DFT results

RuP4 in P41212, No. 92, temperature: 600, bands: hse06, carriers: holes, doping: 19 by AMSET without the carriers' screening of phonons (r2SCAN's bands fitted to HSE06's, without spin-orbit coupling) → AMSET hole drift mobility at T = 600 K 52 cm2/V·s, AMSET hole mobility along the second-best axis at 600 K 51 cm2/V·s, polar optical phonon (POP) fraction of intrinsic hole scattering at 600 K 90 %, polar optical phonon scattering rate of holes in the pure crystal at 600 K 37.1 per ps, μh (p = 10¹⁹ cm⁻³, 600 K, AMSET) 41 cm2/V·s, electrical conductivity σ computed with AMSET for 10¹⁹ cm⁻³ hole doping at 600 K 66 S/cm
Sc3Au3Sb4 in I-43d, temperature: 600, bands: hse06, carriers: holes, doping: 19 by AMSET without the carriers' screening of phonons (r2SCAN's bands fitted to HSE06's, with spin-orbit coupling) → AMSET hole drift mobility at T = 600 K 22 cm2/V·s, AMSET hole mobility along the second-best axis at 600 K 22 cm2/V·s, polar optical phonon (POP) fraction of intrinsic hole scattering at 600 K 80 %, polar optical phonon scattering rate of holes in the pure crystal at 600 K 39.8 per ps, μh (p = 10¹⁹ cm⁻³, 600 K, AMSET) 19 cm2/V·s, electrical conductivity σ computed with AMSET for 10¹⁹ cm⁻³ hole doping at 600 K 31 S/cm
HgIn2Te4 in P-42c, No. 112, temperature: 600, bands: hse06, carriers: holes, doping: 19 by AMSET without the carriers' screening of phonons (r2SCAN's bands fitted to HSE06's, with spin-orbit coupling) → AMSET hole drift mobility at T = 600 K 17 cm2/V·s, AMSET hole mobility along the second-best axis at 600 K 17 cm2/V·s, polar optical phonon (POP) fraction of intrinsic hole scattering at 600 K 92 %, polar optical phonon scattering rate of holes in the pure crystal at 600 K 131.1 per ps, μh (p = 10¹⁹ cm⁻³, 600 K, AMSET) 15 cm2/V·s, electrical conductivity σ computed with AMSET for 10¹⁹ cm⁻³ hole doping at 600 K 24 S/cm
CdZnAsP in P212121, temperature: 600, bands: hse06, carriers: holes, doping: 19 by AMSET without the carriers' screening of phonons (r2SCAN's bands fitted to HSE06's, with spin-orbit coupling) → AMSET hole drift mobility at T = 600 K 73 cm2/V·s, AMSET hole mobility along the second-best axis at 600 K 67 cm2/V·s, polar optical phonon (POP) fraction of intrinsic hole scattering at 600 K 98 %, polar optical phonon scattering rate of holes in the pure crystal at 600 K 60.2 per ps, μh (p = 10¹⁹ cm⁻³, 600 K, AMSET) 63 cm2/V·s, electrical conductivity σ computed with AMSET for 10¹⁹ cm⁻³ hole doping at 600 K 101 S/cm
K3WN3 in Cmcm, temperature: 600, bands: hse06, carriers: holes, doping: 19 by AMSET without the carriers' screening of phonons (r2SCAN's bands fitted to HSE06's, with spin-orbit coupling) → AMSET hole drift mobility at T = 600 K 0.0 cm2/V·s, AMSET hole mobility along the second-best axis at 600 K 0.0 cm2/V·s, polar optical phonon (POP) fraction of intrinsic hole scattering at 600 K 91 %, polar optical phonon scattering rate of holes in the pure crystal at 600 K 1049.5 per ps, μh (p = 10¹⁹ cm⁻³, 600 K, AMSET) 0.0 cm2/V·s, electrical conductivity σ computed with AMSET for 10¹⁹ cm⁻³ hole doping at 600 K 0.00 S/cm